DFT results

Within HSE06 ΔSCF on r²SCAN+rVV10 geometries, a Si atom (in H7NSi3; bonded to 3 H and N) of reacted trisilylamine (split into H7NSi3 (on N) and 2 × H (on Al)) on pristine AlN (10-10) facet (coverage 1.08 per nm²) (remark: not checked against measurements; other products may be lower) is found to have a Si 2p3/2 binding energy shift relative to Si bonded to 3 H and N in gas-phase SiH3(NSi2H6) of -0.85 eV.